formula & symmetry & case & functional & remark & result \\
\hline
monoclinic IGZO & No. 10 & Ga-site Au, cation-ordered structure, total magnetic moment 1 μB for q = +1 and 0 μB for q = 0 & r2SCAN & such barriers missed their lab check, and real ones can be far lower & classical barrier for electron capture at charge state +1 (configuration-coordinate diagram) 0.36 eV; classical barrier for hole capture at charge state 0 (configuration-coordinate diagram) 0.14 eV \\
monoclinic hafnium oxide & No. 14 & O-site As, O site with 3 Hf ligands, mean bond length 2.08 Å, net spin moment 0 μB when the charge is +1 and 1 μB when it is 0 & r2SCAN & it has rearranged away from the named sites; a lower electronic state was found; one charge is never the lowest (negative U); the host also self-traps holes; such barriers missed their lab check, and real ones can be far lower & classical barrier for hole capture at charge state 0 (configuration-coordinate diagram) 0.63 eV; hole capture barrier from Marcus theory (initial charge state 0) 0.20 eV \\
sapphire (alumina) & - & Al-site Ir, total magnetization (μB): 1 for q = +1, 0 for q = 0 & HSE06 & such barriers missed their lab check, and real ones can be far lower & classical barrier for hole capture at charge state 0 (configuration-coordinate diagram) 0.51 eV; hole capture barrier from Marcus theory (initial charge state 0) 0.48 eV \\
alpha-quartz SiO2 & P3221 & interstitial Si, net spin 0 μB at charge +4 and 1 μB at charge +3, in a metastable form at charge +4 & HSE06 & one charge is never the lowest (negative U); an unsure charge correction; one vibration describes it poorly; such barriers missed their lab check, and real ones can be far lower & classical barrier for hole capture at charge state +3 (configuration-coordinate diagram) 0.38 eV; hole capture barrier from Marcus theory (initial charge state +3) 0.19 eV \\
silicon & - & Pt at a substitutional site neighboring a H interstitial defect, total magnetization (μB): 1 for q = 0, 0 for q = -1 & r2SCAN & the spin is unsure; the carrier changes its orbital on the way; from an extrapolated curve; such barriers missed their lab check, and real ones can be far lower & classical barrier for hole capture at charge state -1 (configuration-coordinate diagram) 0.53 eV \\
beta-silicon nitride & - & Ir interstitial defect, total magnetization (μB): 1 for q = +2, 2 for q = +1 & HISS & the carrier changes its orbital on the way; from an extrapolated curve; such barriers missed their lab check, and real ones can be far lower & classical barrier for hole capture at charge state +1 (configuration-coordinate diagram) 0.11 eV \\
4H-silicon carbide & - & C vacancy, C_k site, net magnetic moment 0 μB when the charge is +2 and 1 μB when it is +1 & DD-r2SCAN & the carrier changes its orbital on the way; from an extrapolated curve; such barriers missed their lab check, and real ones can be far lower & classical barrier for electron capture at charge state +2 (configuration-coordinate diagram) 0.65 eV \\
c-indium oxide & - & O-site P, total magnetization (μB): 1 for q = +4, 0 for q = +3 & r2SCAN & it has rearranged away from the named sites; one charge is never the lowest (negative U); the host also self-traps holes; such barriers missed their lab check, and real ones can be far lower & classical barrier for hole capture at charge state +3 (configuration-coordinate diagram) 0.00 eV; hole capture barrier from Marcus theory (initial charge state +3) 0.00 eV \\
monoclinic gallium oxide & - & O vacancy neighboring a H interstitial defect, oxygen site having 3 gallium neighbours, mean distance 1.91 Å, excess of spin-up over spin-down worth 0 μB at charge +3 and 1 μB at charge +2, charge +3 relaxed to a metastable form & DD-r2SCAN & it has rearranged away from the named sites; one charge is never the lowest (negative U); the pair isn't bound at some charges; one vibration describes it poorly; the host also self-traps holes; such barriers missed their lab check, and real ones can be far lower & classical barrier for hole capture at charge state +2 (configuration-coordinate diagram) 0.39 eV \\
wurtzite GaN & P63mc & B on Ga's site next to a vacancy of Ga, net spin 3 μB at charge 0 and 2 μB at charge -1, in a metastable form at charge -1 & DD-r2SCAN & the spin is unsure; the carrier changes its orbital on the way; from an extrapolated curve; such barriers missed their lab check, and real ones can be far lower & classical barrier for electron capture at charge state 0 (configuration-coordinate diagram) 0.78 eV \\
monoclinic ZrO2 & P21/c & Re on Zr's site, net spin 0 μB at charge -3 and 1 μB at charge -4, in a metastable form at charge -3 & r2SCAN & one charge is never the lowest (negative U); a lower electronic state was found; such barriers missed their lab check, and real ones can be far lower & classical barrier for electron capture at charge state -3 (configuration-coordinate diagram) 0.00 eV; electron capture barrier from Marcus theory (initial charge state -3) 0.00 eV \\